First-principles data

DFT-HSE06 predicts that zinc replacing aluminum in CuAu-ordered AlGaAs2 (alloy with ordered site occupancies) has a distance from the Zn atom to its nearest neighbour, As (charge 0) of 2.43 Å, a displacement of the Zn atom from the lattice site (charge 0) of 0.02 Å, a distance from the Zn atom to its nearest neighbour, As (charge -1) of 2.45 Å and a displacement of the Zn atom from the lattice site (charge -1) of 0.00 Å.